With RPBE//r2SCAN+rVV10, we obtain for the reaction Hf(HCOO)3* + F* + HCOOH(g) → Hf(HCOO)4* + HF(g) at a top Hf atom (originally bonded to 6 F; already out on the surface, 6.3 Å from its lattice site) on F-terminated m-HfO₂(1̄11) (18.3 F nm⁻²) (rebuilt surface, 1.31 nm² simulation cell) (remark: not checked against measurements; includes a rearrangement of the surface; the last uptake includes an O atom's return to its site; the surface has many rebuilt forms, and lower ones may exist; the surface is metastable, as it has a lower form) an energy of reaction for ligand uptake of -0.42 eV.